First-principles data

Calculations on PrOBr [P4/nmm] with DFT-PBE (remark: 4f moments left out) yield a net moment of 0.00 μB per atom.
Calculations on ScUTe3 [Cmcm] with DFT-PBE yield a net moment of 0.00 μB per atom.
With DFT-r2SCAN, we obtain for V2Co10PdPt3 [Pmm2] a net moment of 0.93 μB per atom.
Calculations on chalcopyrite zinc silicon phosphide with DFT-HSE06 yield a net moment of 0.00 μB per atom.
Calculations on Sc3InN4 [Pm-3m] with DFT-r2SCAN yield a net moment of 0.00 μB per atom.
With DFT-PBE, we obtain for Cr3B2 [P4/mbm] a net moment of 0.00 μB per atom.
Calculations on Al3P3N8 [R-3m] with DFT-PBE yield a net moment of 0.00 μB per atom.
Calculations on Ra3As2S8 [C2/c] with r2SCAN+rVV10 yield a net moment of 0.00 μB per atom.
With DFT-r2SCAN, we obtain for Pt2CuGa [I4/mmm] a net moment of 0.00 μB per atom.
With DFT-r2SCAN, we obtain for Ba2LuO3Br [P4/nmm] a net moment of 0.00 μB per atom.
Calculations on L21 Ru2FeSi with r2SCAN+rVV10 yield a net moment of 1.02 μB per atom.
Calculations on Ga4SiS4 [I-4] with DFT-r2SCAN yield a net moment of 0.00 μB per atom.